{"compound": "reaction Rh(cyclo[CCH2CH2CHCHCH2CH2CH])(acac)* → Rh(acac)* + cyclo[CCH2CH2CHCHCH2CH2CH]* on Rh(211)", "system": "acac: acetylacetonate", "method": "harmonic transition-state theory on optB88-vdW//rev-vdW-DF2", "remark": "the same calculation in rev-vdW-DF2 missed its lab check on barriers", "base-10 logarithm of the per-site reverse rate constant in s⁻¹ at 300 °C and unit coverages": 9.0}
{"compound": "(benzene)(1,3-cyclohexadiene)ruthenium adsorbed on Ru(0001), with a quarter layer of O in hcp hollows (2×2)", "system": "coverage 0.99 per nm², reacted: split into RuC6H8 (on O and Ru) and C6H6 (unbound), 6 Ru-C bonds opened", "method": "r2SCAN+rVV10", "remark": "not checked against measurements; other products may be lower", "reactive adsorption energy relative to the gas-phase molecule (negative = exothermic) [eV]": -2.25}
{"compound": "cubic BAs", "space_group": "F4̄3m", "system": "potassium dopant on a boron site", "method": "G0W0 from r2SCAN + r2SCAN relaxation energies", "remark": "not converged with the cell's size; not checked against measurements", "charge-state transition level (0/1-) referenced to the VBM [eV]": 1.17, "charge-state transition level (1-/2-) referenced to the VBM [eV]": 1.71}
{"compound": "bilayer of GaSe-type GaInS2 (S-In-Ga-S from the bottom) on ZrS2 in AbC AbbA stacking", "system": "stacking sequence read from the bottom up, capital letters denote anions, lattice-matched by strain", "method": "r2SCAN+rVV10", "remark": "not checked against measurements", "valence band edge Ev relative to the upper vacuum level (at fractional position 0.24 along the line from Γ to K) [eV]": -6.259, "proportion of the valence-band-edge state localised in layer 1 from the bottom [%]": 28, "proportion of the valence-band-edge state localised in layer 2 from the bottom [%]": 72, "vacuum-aligned CBM at M (top-side vacuum reference) [eV]": -4.845, "layer-projected weight of the conduction band minimum (CBM) on layer 1 from the bottom [%]": 99, "layer-projected weight of the conduction band minimum (CBM) on layer 2 from the bottom [%]": 1}
{"compound": "Mo in place of one Ta atom 0.6 Å below the N-terminated ε-TaN(10-11) surface", "method": "rev-vdW-DF2", "remark": "this method missed its lab check on pure metals", "substitution energy of Mo for Ta relative to bulk Mo and bulk Ta [eV]": 1.05, "impurity segregation energy, E(this site) − E(same site type 3.7 Å deep) [eV]": -0.96}
{"compound": "a free-standing (010) film of 6 cation layers cut from polar orthorhombic (Pca21) HfO2", "system": "polar axis c, 2×1 cell, bare, doped with 1 La for Hf and 1 interstitial H per 53 Å² cell, dopants in the second cation layer at the face with the higher vacuum level before doping", "method": "LDA on r2SCAN+rVV10 geometries", "remark": "not checked against measurements", "dissolution energy of hexagonal La₂O₃ together with H₂O (displaced host cations form monoclinic HfO₂) [eV per La]": -1.257, "doping-induced change in the vacuum-level step (face with the higher undoped vacuum level minus face with the lower) [eV]": -0.02}
{"compound": "clean rutile TiO₂ (110) surface", "system": "ordered monolayer of the thiol C2H6S (R-SH → RS* + H*, R = ethyl, H* on a surface anion)", "method": "BEEF-vdW on rev-vdW-DF2 geometries", "remark": "this kind of calculation missed its lab check; sensitive to the slab's thickness; at one density or more, not every molecule is bonded to the surface; at one density or more, protons moved, so the layer isn't quite the equation's product", "surface coverage that minimizes the energy per molecule (out of 2.61, 3.49 and 5.23) [molecules/nm²]": 2.61}
{"compound": "gaseous CoH(CO)2", "system": "name: dicarbonylhydridocobalt", "method": "binary-encounter-Bethe (BEB) theory on G0W0 levels//ωB97X-D3(BJ)", "remark": "not checked against measurements", "total cross section for ionization by electron impact at 70 eV [Å²]": 9.91, "total cross section for ionization by electron impact at 100 eV [Å²]": 10.3, "total cross section for ionization by electron impact at 200 eV [Å²]": 9.17, "total cross section for ionization by electron impact at 500 eV [Å²]": 6.03, "total cross section for ionization by electron impact at 1000 eV [Å²]": 3.85}